{"compound": "strontium difluoride (SrF2)", "space_group": "No. 225", "system": "C1 (fluorite) structure, fully relaxed tensile deformation in the [110] direction", "method": "r²SCAN", "remark": "past the first instability in r2SCAN", "true tensile stress at 15% strain [GPa]": 9.93, "true tensile stress at 17.5% strain [GPa]": 10.7, "true tensile stress at 20% strain [GPa]": 11.2, "true tensile stress at 22.5% strain [GPa]": 11.5, "true tensile stress at 25% strain [GPa]": 11.6, "true tensile stress at 27.5% strain [GPa]": 11.6}
{"compound": "elemental ruthenium (Ru)", "space_group": "No. 194", "system": "ordered alloy formed by replacing 1 out of every 16 Ru atoms with Hf, neutral Ru15Hf supercell, space group P-6m2, uniaxial tension along [0001], all other stress components relaxed", "method": "r²SCAN", "remark": "run without spin, though a magnetic state lies lower at the highest stress", "true tensile stress at 15% strain [GPa]": 33.4}